DFT results

PBEsol run on orthorhombic GaIn4AsP4 (space group No. 44) finished: longitudinal wave velocity of the polycrystalline aggregate = 4.786 km s⁻¹, isotropic aggregate V_S = 2.619 km s⁻¹, Debye temperature (elastic) = 298.2 K